We ran RPA on RPBE's orbitals, for r2SCAN's lowest face on Al3CuP2Se2 in #115 and found that its surface energy by the RPA is 0.35 J/m².
When MnO6Pb2 in #136 (element: O) is calculated with r2SCAN+U, the energy of a vacancy of O in a face is -0.16 eV.
We ran DFT-HSE06 on Hf4Mg3O12Sr in #146 and found that its calculated band gap is 6.2 eV.
When the (1-11) surface of Sr4La2Bi2Mg3NiTa4O24 in P-1 (against: InP) is calculated with DFT-r2SCAN (remark: from the mean of two faces 1.3 eV apart; about 1.0 eV less on a face of like energy), the semilocal ionisation energy is 4.86 eV and the semilocal electron affinity is 1.70 eV.